LAK + Boltzmann transport gives Si-terminated MnP-type NiSi(001) with 7.8 O atoms per nm², deposited at random and annealed (slab cut with its surface layer 0.59 Å above the adjacent (Ni) layer, cell cross section 103 Å², mean of 2 samples) (remark: the same calculation in r2SCAN missed its lab check on pure metals; the bare face reconstructs in this cell) a complement of the specularity parameter, 1 - p (0 for specular scattering) of 0.605, a surface-scattering contribution to the resistivity–thickness product per surface, thick-film limit, averaged over current directions of 10.86 μΩ cm nm, an excess resistivity × film thickness per surface, thick-film limit, for current flow along [010] of 16.13 μΩ cm nm and an excess resistivity × film thickness per surface, thick-film limit, for current flow along [100] of 5.65 μΩ cm nm.

r²SCAN + Boltzmann transport gives Al-terminated CsCl-type NiAl(100) roughened by 0.75 monolayer of its own atoms on random lattice sites (arithmetic mean, n = 2 samples, simulation cell 131 Å² in area) (remark: this method missed its lab check on pure metals) a complement of the specularity parameter, 1 - p (0 for specular scattering) of 0.863 and a (ρ − ρ_bulk)·d per surface of a thick film of 9.82 μΩ cm nm.

LAK + Boltzmann transport predicts that Pmmn Cu3Al(100) under a thin melt-quenched Al2O3 layer (layer of 49 atoms per nm², mean of 2 samples, 92 Å² surface cell, with the a axis shorter than b) (remark: the same calculation in r2SCAN missed its lab check on pure metals; a learned potential made the layer) has a complement of the specularity parameter, 1 - p (0 for specular scattering) of 0.708, a surface-scattering contribution to the resistivity–thickness product per surface, thick-film limit, averaged over current directions of 12.51 μΩ cm nm, an excess resistivity × film thickness per surface, thick-film limit, for current flow along [001] of 11.59 μΩ cm nm and an excess resistivity × film thickness per surface, thick-film limit, for current flow along [010] of 13.44 μΩ cm nm.

PBEsol + Boltzmann transport predicts that hcp Ru(11-20) under a thin melt-quenched SiO2 layer deposited with about 4 extra O atoms per nm² (layer areal density 41 atoms/nm², average of 2 samples, 80 Å² in-plane cell) (remark: the same calculation in r2SCAN missed its lab check; a learned potential made the layer) has a complement of the specularity parameter, 1 - p (0 for specular scattering) of 0.824, a surface-scattering contribution to the resistivity–thickness product per surface, thick-film limit, averaged over current directions of 6.37 μΩ cm nm, an excess resistivity × film thickness per surface, thick-film limit, for current flow along [0001] of 3.31 μΩ cm nm and an excess resistivity × film thickness per surface, thick-film limit, for current flow along [1-100] of 9.44 μΩ cm nm.

r²SCAN + Boltzmann transport gives Al-terminated θ-CuAl2(110) with 4.3 O atoms per nm², deposited at random and annealed (mean of 2 samples, cut with its top layer 1.35 Å above the next (Al) layer, termination variant 1, 163 Å² surface cell) (remark: this method missed its lab check on pure metals) a complement of the specularity parameter, 1 - p (0 for specular scattering) of 0.863, a surface-scattering contribution to the resistivity–thickness product per surface, thick-film limit, averaged over current directions of 11.30 μΩ cm nm, an excess resistivity × film thickness per surface, thick-film limit, for current flow along [001] of 10.37 μΩ cm nm and an excess resistivity × film thickness per surface, thick-film limit, for current flow along [1-10] of 12.23 μΩ cm nm.

r²SCAN + Boltzmann transport gives flat, uncovered (001) face of PtSi in the MnP structure, ending in a layer of Si atoms (surface termination: first layer 0.98 Å above second layer ((Si)), primitive in-plane cell) (remark: this method missed its lab check on pure metals) a complement of the specularity parameter, 1 - p (0 for specular scattering) of 0.200, a surface-scattering contribution to the resistivity–thickness product per surface, thick-film limit, averaged over current directions of 4.96 μΩ cm nm, an excess resistivity × film thickness per surface, thick-film limit, for current flow along [010] of 7.87 μΩ cm nm, an excess resistivity × film thickness per surface, thick-film limit, for current flow along [100] of 2.04 μΩ cm nm, a complement of the specularity parameter, 1 - p, before structural relaxation (0 for specular scattering) of 0.149 and an excess resistivity × film thickness per surface, thick-film limit, assuming completely diffuse surface scattering of 24.80 μΩ cm nm.

LAK + Boltzmann transport predicts that hcp Ru(11-20) after random deposition of 16.3 O atoms per nm² and a subsequent anneal (arithmetic mean, n = 2 samples, simulation cell 80 Å² in area) (remark: the same calculation in r2SCAN missed its lab check) has a complement of the specularity parameter, 1 - p (0 for specular scattering) of 0.787, a surface-scattering contribution to the resistivity–thickness product per surface, thick-film limit, averaged over current directions of 6.04 μΩ cm nm, an excess resistivity × film thickness per surface, thick-film limit, for current flow along [0001] of 3.51 μΩ cm nm and an excess resistivity × film thickness per surface, thick-film limit, for current flow along [1-100] of 8.57 μΩ cm nm.

r²SCAN + Boltzmann transport gives L12 Al3Lu(111) under a thin melt-quenched SiO2 layer (layer areal density 40 atoms/nm², average of 2 samples, 120 Å² in-plane cell) (remark: this method missed its lab check on pure metals; a learned potential made the layer) a complement of the specularity parameter, 1 - p (0 for specular scattering) of 0.820 and a (ρ − ρ_bulk)·d per surface of a thick film of 18.00 μΩ cm nm.

r²SCAN + Boltzmann transport predicts that fcc Ir(110) surface with one O adatom per surface cell (surface cell area 125 Å²) (remark: this method missed its lab check) has a complement of the specularity parameter, 1 - p (0 for specular scattering) of 0.575, a surface-scattering contribution to the resistivity–thickness product per surface, thick-film limit, averaged over current directions of 4.01 μΩ cm nm, an excess resistivity × film thickness per surface, thick-film limit, for current flow along [1-10] of 3.13 μΩ cm nm, an excess resistivity × film thickness per surface, thick-film limit, for current flow along [001] of 4.90 μΩ cm nm, a σd (diffuse scattering, per defect) of 12.2 Å² and a surface-defect resistivity increase times thickness, referred to the clean surface, per 1 nm⁻² of defects of 0.85 μΩ cm nm.

PBEsol + Boltzmann transport gives the (110) surface of body-centered cubic tungsten with 7.9 oxygen atoms per square nanometer randomly deposited and then annealed (arithmetic mean, n = 2 samples, simulation cell 114 Å² in area) (remark: the same calculation in r2SCAN missed its lab check) a complement of the specularity parameter, 1 - p (0 for specular scattering) of 0.610, a surface-scattering contribution to the resistivity–thickness product per surface, thick-film limit, averaged over current directions of 8.19 μΩ cm nm, an excess resistivity × film thickness per surface, thick-film limit, for current flow along [001] of 10.48 μΩ cm nm and an excess resistivity × film thickness per surface, thick-film limit, for current flow along [1-10] of 5.89 μΩ cm nm.

PBEsol + Boltzmann transport predicts that CsCl-type RhAl(110) roughened by a half-monolayer strip of its own atoms between two straight steps (step spacing ≈ 12.6 Å, surface cell area 75 Å²) (remark: the same calculation in r2SCAN missed its lab check on pure metals) has a complement of the specularity parameter, 1 - p (0 for specular scattering) of 0.349, a surface-scattering contribution to the resistivity–thickness product per surface, thick-film limit, averaged over current directions of 9.68 μΩ cm nm, an excess resistivity–thickness product per surface in the thick-film limit, with current along the [001] step edges of 11.32 μΩ cm nm and a thick-film resistivity increase times thickness per surface for current along [1-10], perpendicular to the steps of 7.99 μΩ cm nm.

LAK + Boltzmann transport predicts that bcc Mo(111) with one adsorbed F atom per cell (155 Å² surface cell) (remark: the same calculation in r2SCAN missed its lab check) has a complement of the specularity parameter, 1 - p (0 for specular scattering) of 0.946, a (ρ − ρ_bulk)·d per surface of a thick film of 11.25 μΩ cm nm, a σd (diffuse scattering, per defect) of -0.3 Å² and a surface-defect resistivity increase times thickness, referred to the clean surface, per 1 nm⁻² of defects of -0.04 μΩ cm nm.

PBEsol + Boltzmann transport predicts that fcc Rh(111) with an ordered adlayer of one O atom per primitive surface cell (primitive surface cell) (remark: the same calculation in r2SCAN missed its lab check; the layer's order was imposed; the layer has no moiré or disorder to scatter from) has a complement of the specularity parameter, 1 - p (0 for specular scattering) of 0.516 and a (ρ − ρ_bulk)·d per surface of a thick film of 2.70 μΩ cm nm.

r²SCAN + Boltzmann transport gives Co-terminated fluorite CoSi2(210) with a flat, clean surface (primitive in-plane cell) (remark: this method missed its lab check on pure metals) a complement of the specularity parameter, 1 - p (0 for specular scattering) of 0.735, a surface-scattering contribution to the resistivity–thickness product per surface, thick-film limit, averaged over current directions of 12.57 μΩ cm nm, an excess resistivity × film thickness per surface, thick-film limit, for current flow along [001] of 12.26 μΩ cm nm, an excess resistivity × film thickness per surface, thick-film limit, for current flow along [1-20] of 12.89 μΩ cm nm, a complement of the specularity parameter, 1 - p, before structural relaxation (0 for specular scattering) of 0.684 and an excess resistivity × film thickness per surface, thick-film limit, assuming completely diffuse surface scattering of 17.10 μΩ cm nm.

LAK + Boltzmann transport predicts that CsCl-type IrAl(110) carrying a lone N adsorbate in every surface cell (surface cell area 101 Å²) (remark: the same calculation in r2SCAN missed its lab check on pure metals; a wider cell would probably scatter more) has a complement of the specularity parameter, 1 - p (0 for specular scattering) of 0.354, a surface-scattering contribution to the resistivity–thickness product per surface, thick-film limit, averaged over current directions of 17.27 μΩ cm nm, an excess resistivity × film thickness per surface, thick-film limit, for current flow along [001] of 5.77 μΩ cm nm, an excess resistivity × film thickness per surface, thick-film limit, for current flow along [1-10] of 29.12 μΩ cm nm, a σd (diffuse scattering, per defect) of 6.9 Å² and a surface-defect resistivity increase times thickness, referred to the clean surface, per 1 nm⁻² of defects of 3.38 μΩ cm nm.

r²SCAN + Boltzmann transport predicts that C54 TiSi2(001) with one adsorbed Ru atom per cell (157 Å² surface cell, with a the shortest axis and c the longest) (remark: this method missed its lab check on pure metals; the bare face reconstructs in this cell; includes a change of the whole surface's reconstruction) has a complement of the specularity parameter, 1 - p (0 for specular scattering) of 0.774, a surface-scattering contribution to the resistivity–thickness product per surface, thick-film limit, averaged over current directions of 12.72 μΩ cm nm, an excess resistivity × film thickness per surface, thick-film limit, for current flow along [100] of 13.86 μΩ cm nm, an excess resistivity × film thickness per surface, thick-film limit, for current flow along [010] of 11.57 μΩ cm nm, a σd (diffuse scattering, per defect) of 80.5 Å² and a surface-defect resistivity increase times thickness, referred to the clean surface, per 1 nm⁻² of defects of 13.22 μΩ cm nm.

r²SCAN + Boltzmann transport predicts that D513 Cu2Al3(11-20) roughened by 0.5 monolayer of its own atoms on random lattice sites (arithmetic mean, n = 2 samples, simulation cell 142 Å² in area) (remark: this method missed its lab check on pure metals; a wider cell would probably scatter more) has a complement of the specularity parameter, 1 - p (0 for specular scattering) of 0.734, a surface-scattering contribution to the resistivity–thickness product per surface, thick-film limit, averaged over current directions of 20.86 μΩ cm nm, an excess resistivity × film thickness per surface, thick-film limit, for current flow along [0001] of 24.90 μΩ cm nm and an excess resistivity × film thickness per surface, thick-film limit, for current flow along [1-100] of 16.80 μΩ cm nm.

r²SCAN + Boltzmann transport predicts that fcc Cu(100) with an ordered adlayer of one O atom per primitive surface cell (primitive surface cell) (remark: this method missed its lab check; the layer's order was imposed; the layer has no moiré or disorder to scatter from) has a complement of the specularity parameter, 1 - p (0 for specular scattering) of 0.003 and a (ρ − ρ_bulk)·d per surface of a thick film of 0.03 μΩ cm nm.

PBEsol + Boltzmann transport gives Al-term. P6322-Al5W(0001), clean flat surface (primitive in-plane cell) (remark: the same calculation in r2SCAN missed its lab check on pure metals) a complement of the specularity parameter, 1 - p (0 for specular scattering) of 0.007, a (ρ − ρ_bulk)·d per surface of a thick film of 0.28 μΩ cm nm, a complement of the specularity parameter, 1 - p, before structural relaxation (0 for specular scattering) of 0.016 and an excess resistivity × film thickness per surface, thick-film limit, assuming completely diffuse surface scattering of 42.06 μΩ cm nm.

PBEsol + Boltzmann transport predicts that Al/Ni-terminated Cmmm Ni5Al3(110) with a flat, clean surface (primitive surface cell, with the a axis shorter than b) (remark: the same calculation in r2SCAN missed its lab check on pure metals) has a complement of the specularity parameter, 1 - p (0 for specular scattering) of 0.899, a surface-scattering contribution to the resistivity–thickness product per surface, thick-film limit, averaged over current directions of 20.93 μΩ cm nm, an excess resistivity × film thickness per surface, thick-film limit, for current flow along [001] of 15.90 μΩ cm nm, an excess resistivity × film thickness per surface, thick-film limit, for current flow along [1-10] of 26.03 μΩ cm nm, a complement of the specularity parameter, 1 - p, before structural relaxation (0 for specular scattering) of 0.874 and an excess resistivity × film thickness per surface, thick-film limit, assuming completely diffuse surface scattering of 23.28 μΩ cm nm.

PBEsol + Boltzmann transport predicts that bcc Mo(110) with a thin SiC capping layer made by melt-quenching (layer areal density 45 atoms/nm², average of 2 samples, 112 Å² in-plane cell) (remark: the same calculation in r2SCAN missed its lab check; a learned potential made the layer) has a complement of the specularity parameter, 1 - p (0 for specular scattering) of 0.759, a surface-scattering contribution to the resistivity–thickness product per surface, thick-film limit, averaged over current directions of 7.78 μΩ cm nm, an excess resistivity × film thickness per surface, thick-film limit, for current flow along [001] of 9.06 μΩ cm nm and an excess resistivity × film thickness per surface, thick-film limit, for current flow along [1-10] of 6.47 μΩ cm nm.

r²SCAN + Boltzmann transport gives fcc Al(100) surface with one O adatom per surface cell (surface cell area 128 Å²) (remark: this method missed its lab check) a complement of the specularity parameter, 1 - p (0 for specular scattering) of 0.288, a (ρ − ρ_bulk)·d per surface of a thick film of 3.26 μΩ cm nm, a σd (diffuse scattering, per defect) of 27.4 Å² and a surface-defect resistivity increase times thickness, referred to the clean surface, per 1 nm⁻² of defects of 3.10 μΩ cm nm.

LAK + Boltzmann transport predicts that fcc Ir(111) under a graphene monolayer (102 Å² surface cell) (remark: the same calculation in r2SCAN missed its lab check) has a complement of the specularity parameter, 1 - p (0 for specular scattering) of 0.490 and a (ρ − ρ_bulk)·d per surface of a thick film of 2.90 μΩ cm nm.

LAK + Boltzmann transport predicts that Al/Cu-terminated Pmmn Cu3Al(010) with a flat, clean surface (primitive surface cell, with the a axis shorter than b) (remark: the same calculation in r2SCAN missed its lab check on pure metals) has a complement of the specularity parameter, 1 - p (0 for specular scattering) of 0.129, a surface-scattering contribution to the resistivity–thickness product per surface, thick-film limit, averaged over current directions of 1.81 μΩ cm nm, an excess resistivity × film thickness per surface, thick-film limit, for current flow along [100] of 1.18 μΩ cm nm, an excess resistivity × film thickness per surface, thick-film limit, for current flow along [001] of 2.45 μΩ cm nm, a complement of the specularity parameter, 1 - p, before structural relaxation (0 for specular scattering) of 0.126 and an excess resistivity × film thickness per surface, thick-film limit, assuming completely diffuse surface scattering of 14.00 μΩ cm nm.

PBEsol + Boltzmann transport gives Al-terminated D513 Ni2Al3(0001) with a flat, clean surface (surface termination: first layer 1.00 Å above second layer ((Ni)), primitive in-plane cell) (remark: the same calculation in r2SCAN missed its lab check on pure metals) a complement of the specularity parameter, 1 - p (0 for specular scattering) of 0.075, a (ρ − ρ_bulk)·d per surface of a thick film of 1.36 μΩ cm nm, a complement of the specularity parameter, 1 - p, before structural relaxation (0 for specular scattering) of 0.077 and an excess resistivity × film thickness per surface, thick-film limit, assuming completely diffuse surface scattering of 18.03 μΩ cm nm.

PBEsol + Boltzmann transport predicts that Al-terminated C15 Al2Lu(100) with a flat, clean surface (primitive in-plane cell) (remark: the same calculation in r2SCAN missed its lab check on pure metals) has a complement of the specularity parameter, 1 - p (0 for specular scattering) of 0.330, a surface-scattering contribution to the resistivity–thickness product per surface, thick-film limit, averaged over current directions of 7.86 μΩ cm nm, a single-surface contribution to Δρ·d in a thick film with current along the better-conducting of two orthogonal in-plane axes of 7.37 μΩ cm nm, a contribution of one surface to (ρ_film − ρ_bulk)·t at large thickness t, along the higher-resistivity of two orthogonal in-plane transport directions of 8.37 μΩ cm nm, a complement of the specularity parameter, 1 - p, before structural relaxation (0 for specular scattering) of 0.339 and an excess resistivity × film thickness per surface, thick-film limit, assuming completely diffuse surface scattering of 23.83 μΩ cm nm.

PBEsol+SOC + Boltzmann transport gives I4/mmm Pt2Si(112) with one adsorbed N atom per cell (137 Å² surface cell) (remark: the same calculation in r2SCAN missed its lab check on pure metals) a complement of the specularity parameter, 1 - p (0 for specular scattering) of 0.870, a surface-scattering contribution to the resistivity–thickness product per surface, thick-film limit, averaged over current directions of 27.10 μΩ cm nm, an excess resistivity × film thickness per surface, thick-film limit, for current flow along [11-1] of 22.34 μΩ cm nm, an excess resistivity × film thickness per surface, thick-film limit, for current flow along [1-10] of 31.87 μΩ cm nm, a σd (diffuse scattering, per defect) of 7.8 Å² and a surface-defect resistivity increase times thickness, referred to the clean surface, per 1 nm⁻² of defects of 2.43 μΩ cm nm.

PBEsol + Boltzmann transport gives flat, uncovered (010) face of LuSi in the CrB structure, ending in a layer of Lu atoms (surface termination: first layer 0.63 Å above second layer ((Si)), primitive in-plane cell) (remark: the same calculation in r2SCAN missed its lab check on pure metals) a complement of the specularity parameter, 1 - p (0 for specular scattering) of 0.067, a surface-scattering contribution to the resistivity–thickness product per surface, thick-film limit, averaged over current directions of 2.60 μΩ cm nm, an excess resistivity × film thickness per surface, thick-film limit, for current flow along [001] of 1.27 μΩ cm nm, an excess resistivity × film thickness per surface, thick-film limit, for current flow along [100] of 3.94 μΩ cm nm, a complement of the specularity parameter, 1 - p, before structural relaxation (0 for specular scattering) of 0.062 and an excess resistivity × film thickness per surface, thick-film limit, assuming completely diffuse surface scattering of 39.06 μΩ cm nm.

r²SCAN + Boltzmann transport gives δ-Ni2Si(010) with a flat, clean surface (primitive in-plane cell) (remark: this method missed its lab check on pure metals) a complement of the specularity parameter, 1 - p (0 for specular scattering) of 0.296, a surface-scattering contribution to the resistivity–thickness product per surface, thick-film limit, averaged over current directions of 6.19 μΩ cm nm, an excess resistivity × film thickness per surface, thick-film limit, for current flow along [100] of 5.88 μΩ cm nm, an excess resistivity × film thickness per surface, thick-film limit, for current flow along [001] of 6.51 μΩ cm nm, a complement of the specularity parameter, 1 - p, before structural relaxation (0 for specular scattering) of 0.327 and an excess resistivity × film thickness per surface, thick-film limit, assuming completely diffuse surface scattering of 20.95 μΩ cm nm.

LAK + Boltzmann transport predicts that MnP-type PdSi(010) roughened by 0.5 monolayer of its own atoms on random lattice sites (mean of 2 samples, 137 Å² surface cell) (remark: the same calculation in r2SCAN missed its lab check on pure metals) has a complement of the specularity parameter, 1 - p (0 for specular scattering) of 0.904, a surface-scattering contribution to the resistivity–thickness product per surface, thick-film limit, averaged over current directions of 20.48 μΩ cm nm, an excess resistivity × film thickness per surface, thick-film limit, for current flow along [100] of 16.07 μΩ cm nm and an excess resistivity × film thickness per surface, thick-film limit, for current flow along [001] of 24.89 μΩ cm nm.

LAK + Boltzmann transport gives C54 TiSi2(001) under a thin melt-quenched TaN layer (layer of 45 atoms per nm², mean of 2 samples, 157 Å² surface cell, with a the shortest axis and c the longest) (remark: the same calculation in r2SCAN missed its lab check on pure metals; a learned potential made the layer; the bare face reconstructs in this cell) a complement of the specularity parameter, 1 - p (0 for specular scattering) of 0.818, a surface-scattering contribution to the resistivity–thickness product per surface, thick-film limit, averaged over current directions of 13.39 μΩ cm nm, an excess resistivity × film thickness per surface, thick-film limit, for current flow along [100] of 14.74 μΩ cm nm and an excess resistivity × film thickness per surface, thick-film limit, for current flow along [010] of 12.01 μΩ cm nm.

PBEsol + Boltzmann transport predicts that fcc Ir(100) capped with a thin melt-quenched Si3N4 layer (layer areal density 47 atoms/nm², average of 2 samples, 118 Å² in-plane cell) (remark: the same calculation in r2SCAN missed its lab check; a learned potential made the layer) has a complement of the specularity parameter, 1 - p (0 for specular scattering) of 0.874 and a (ρ − ρ_bulk)·d per surface of a thick film of 6.41 μΩ cm nm.